DFT results

## monoclinic Al<sub>8</sub>MoW<sub>2</sub> in C2/m, Hg<sub>Al</sub> defect (next to 7 Al and 5 W), 1 in every 24 substituted
optPBE-vdW results
remark: doubtful: it includes the strain energy of another functional's geometry
substitution energy: 2.3 eV

## hexagonal magnesium carbodiimide(11-20) slab in P6<sub>3</sub>/mmc, 8.1 Å thick film
HSEsol results
electron affinity: 1.7 eV

## tetragonal AuZnZr<sub>2</sub> in I4/mmm, V<sub>Zn</sub><sup>0</sup> defect, 32-site supercell
r²SCAN results
density of states within about 0.4 eV of the Fermi level: 0.933 states/eV per atom

## monoclinic ClCsHORb in Cm
r2SCAN+D4 results
formation energy: -1.7 eV per atom